DFT results

Calculations on LiLa(CN2)2 in P2_1/m, No. 11 with r2SCAN+rVV10 yield an elongation of the Wulff polyhedron of 1.04, a flatness of the Wulff polyhedron of 1.14, a largest {hkl} Wulff area fraction of 34 %, a weighted surface energy γ̄ (Wulff shape) of 0.70 J/m^2, a formation energy of a 5 nm nanoparticle of -0.836 eV atom⁻¹ and an equilibrium crystal shape (ECS) sphericity Ψ of 0.884.